Simulation summary

Within ωB97M-V//r2SCAN+rVV10, the reaction [CO2]H* + RuO4 → [CO2]ORuO2(OH)* at a full inhibitor layer of HCOOH (bound by HCOOH + OH* → CHO2* + H2O; 1.4 per nm²) on methylated amorphous SiO2 with 2.8 × 10¹⁴ Si-CH3/cm² and 1.4 × 10¹⁴ OH/cm² (SiOCH model) (cell footprint 1.45 nm²) (remark: not checked against measurements; one patch of a glass that a learned potential made; the slab may have a lower form) is found to have a TS energy relative to separated reactants of 0.65 eV, a ΔE‡ (from the adsorbed state) of 1.19 eV and an adsorbed-product state energy with respect to the isolated reactants of -3.19 eV.